DFT (PBEsol) predicts that H_i⁰ in fcc gold (27-atom supercell) has a largest displacement of a host atom of 0.094 Å.

rev-vdW-DF2 predicts that B_i⁰ in CoSO (#156) (27-atom supercell) has a largest displacement of a host atom of 0.389 Å.

DFT (PBEsol) predicts that O_i⁰ in niobium disilicide (#153) (27-atom supercell) has a largest displacement of a host atom of 0.432 Å.

DFT (PBE) gives a neutral Mg interstitial in Mg3MnTe4 (P-4m2) (32-atom cell) a largest displacement of a host atom of 3.391 Å.

r2SCAN meta-GGA predicts that Cu_i⁰ in hexagonal cesium magnesium chloride (#194) (30-atom supercell) has a largest displacement of a host atom of 0.298 Å.

DFT (PBEsol) gives F_i⁰ in corundum-type chromia (40-atom supercell) a largest displacement of a host atom of 0.233 Å.

r2SCAN meta-GGA predicts that N_i⁰ in HfZrTi2N4 (#119) (32-atom supercell) has a largest displacement of a host atom of 0.628 Å.

DFT (PBEsol) predicts that Vac_Si⁰ (site 6 of 6) in Si2CGe (#8) (24-atom supercell) has a largest displacement of a host atom of 0.554 Å.

DFT (PBEsol) predicts that N_i⁰ in CrB-type nickel monoboride (24-atom supercell) has a largest displacement of a host atom of 0.617 Å.

DFT (PBE) predicts that Mg_i⁰ in SOD-magnesium oxide (24-atom supercell) has a largest displacement of a host atom of 0.010 Å.

DFT (PBE) gives a neutral N interstitial in HfTiC2 (R-3m) (28-atom cell) a largest displacement of a host atom of 0.305 Å.

DFT (PBE) gives O_i⁰ in GaAl3N4 (#166) (32-atom supercell) a largest displacement of a host atom of 0.699 Å.

DFT (PBEsol) gives Li_i⁰ in potassium niobate (#6) (30-atom supercell) (remark: doubtful: a reported test of magnetic order or of stability may not show what is said of it) a largest displacement of a host atom of 0.335 Å.

DFT (PBEsol) gives N_i⁰ in CuAu-ordered AlGaN2 (#115) (32-atom supercell) a largest displacement of a host atom of 0.782 Å.

r2SCAN meta-GGA gives Ar_i⁰ in germanium (#206) (32-atom supercell) a largest displacement of a host atom of 1.537 Å.

DFT (PBE) predicts that H_i⁰ in CaMg2As2 (#164) (30-atom supercell) has a largest displacement of a host atom of 0.104 Å.